Computed values

| crystal | case | theory | remark | mixing energy relative to isostructural Sb₂Te₃ and Sb₂S₃ sheets [meV atom⁻¹] |
|---|---|---|---|---|
| ordered Sb₂Te₂.₅S₀.₅ | 2D slab | PBE+D3 | doubtful: it includes the strain energy of another functional's geometry | 14.24 |